formula & symmetry & system & functional & remark & result \\
\hline
(01-18) rhombohedral Mg3Ag4In surface & No. 166 & - & r2SCAN & on (01−18), next to Ag and Mg & activation barrier Ea for dissociative adsorption of H2(g) calculated with the r2SCAN functional 0.772 eV; H2 dissociation TS energy (r2SCAN) 0.77 eV \\
(0001) rhombohedral CaSn2As2 surface & No. 166 & - & r2SCAN & on (0001), next to Sn & activation barrier Ea for dissociative adsorption of H2(g) calculated with the r2SCAN functional 1.628 eV; E_ads(dissociated H2, adjacent fragments, r2SCAN) 1.10 eV; H2 dissociation TS energy (r2SCAN) 1.63 eV \\
(101) orthorhombic HfZrP surface & No. 62 & - & r2SCAN & on (101), with the saddle 0.35 eV below the gas & activation barrier Ea for dissociative adsorption of H2(g) calculated with the r2SCAN functional 0 eV \\
ScNbCN & R3m & (10-14) surface & r2SCAN & on the first side of (10−14), next to C and Sc & activation barrier Ea for dissociative adsorption of H2(g) calculated with the r2SCAN functional 0.462 eV; H2 dissociation barrier relative to the adsorbed molecule at the r2SCAN level 0.59 eV; H2 dissociation TS energy (r2SCAN) 0.46 eV; E_ads(dissociated H2, adjacent fragments, r2SCAN) 0.33 eV \\